Compound	Symmetry	Case	Functional	Remark	Result
barium platinum gold silicide (Ba2Pt3AuSi4)	P-4m2	-	r2SCAN meta-GGA	-	principal EFG component Vzz at the Au site 7.04 ×10²¹ V/m²; (Vxx − Vyy)/Vzz at the Au site 0.00
MoTeO6	R-3	Te-on-Mo antisite, in equilibrium with the competing phases the host would decompose into	r2SCAN with HSE06 band edges	further charges may be stable; Its formation energy is below zero at every Fermi level, so either the crystal takes up this defect in bulk, or a competing phase that would limit it isn't listed	defect formation energy ΔHD,q (q = 0, EF = EV) -0.45 eV
zirconium iron platinum antimonide (Zr2FePtSb2)	I-42d	-	r2SCAN meta-GGA	-	Fröhlich coupling constant α for holes 0.510; polaron binding energy for holes 17 meV; hole polaron effective mass 1.6 m_0
matlockite-type SrClF	P4/nmm	H interstitial	r2SCAN with HSE06 band edges	further charges may be stable	PL FWHM (300 K, hole capture, initial charge -1) 0.71 eV
Ta2NiSe7	C2/m	-	r2SCAN + SOC	The undoped crystal's own electrons and holes change the coefficient by 10 μV/K or more up to 10²⁰ per cm³ at 300 K, up to 10²¹ at 600 K and up to 10²¹ at 900 K, and the second set's often at heavier doping and lower temperature too. Those values, of which some even have their sign reversed, hang on the overlap, and on giving electrons and holes the same relaxation time. r2SCAN can close a real gap. HSE06 gives these bands no gap	Seebeck coefficient at zero doping and T = 600 K 2 μV/K; Seebeck coefficient at zero doping and T = 900 K 6 μV/K
Ag2HgSnSeS3	Cm	S vacancy, on the 4b lattice site at 0.36, 0.26, 0.24	HSE06 hybrid DFT	further charges may be stable	charge-state transition level (0/2+) referenced to the VBM 0.25 eV; charge-state transition level (0/2+) under the CBM 0.56 eV
strontium gold antimonide (Sr2AuSb2)	C2/m	197Au Mössbauer spectrum	r2SCAN+rVV10	-	QS(Au) 4.17 mm/s; principal EFG component Vzz at the Au site 39.1 ×10²¹ V/m²; (Vxx − Vyy)/Vzz at the Au site 0.19
iron gold scandium oxide (FeAu2ScO6)	C2/c	197Au Mössbauer spectrum	r2SCAN meta-GGA	-	QS(Au) -1.32 mm/s; principal EFG component Vzz at the Au site -11.1 ×10²¹ V/m²; (Vxx − Vyy)/Vzz at the Au site 0.86
intermetallic FeCo3	P4/mmm	-	r2SCAN + SOC	-	anisotropy constant K -0.53 MJ/m³; magnetocrystalline anisotropy (MCA) -0.037 meV per magnetic atom
Ca2RhIr3Sb4	P-4m2	-	r2SCAN meta-GGA	-	principal EFG component Vzz at the Rh site -1.16 ×10²¹ V/m²
gadolinium zirconium antimonide (GdZrSb)	I4/mmm	-	DFT (PBEsol)	-	spin-resolved e-ph coupling parameter λ (minority spin) 0.44; electron–phonon transport coupling constant λtr for minority-spin carriers 0.46
Ag3SbS4	I-42m	-	r2SCAN meta-GGA	-	hole polaron effective mass 0.88 m_0
intermetallic SrIrIn4	Pmma	free holes	r2SCAN + SOC	The undoped crystal's own electrons and holes change the coefficient by 10 μV/K or more up to 10²¹ per cm³ at 300 K, up to 10²¹ at 600 K and up to 10²¹ at 900 K, and the second set's often at heavier doping and lower temperature too. Those values hang on the overlap, and on giving electrons and holes the same relaxation time	S at carrier concentration 1e+18 cm⁻³ and T = 300 K 2 μV/K; S at carrier concentration 1e+19 cm⁻³ and T = 300 K 2 μV/K; S at carrier concentration 1e+20 cm⁻³ and T = 300 K 2 μV/K; S at carrier concentration 1e+21 cm⁻³ and T = 300 K 2 μV/K
hexagonal BaAl2O4	P63	interstitial Ba, in the growth that favours it most	r2SCAN with HSE06 band edges	further charges may be stable	defect formation enthalpy with the Fermi energy at midgap -1.36 eV
I-4 ZnAl2Se4(001) on I-42m Cu2CdGeSe4(001)	-	-	r2SCAN+rVV10	-	interface dipole Δ 0.98 eV
intermetallic CoPt5Bi	P4/mmm	-	r2SCAN + SOC	-	orbital moment of Co for a-axis magnetisation 0.024 μB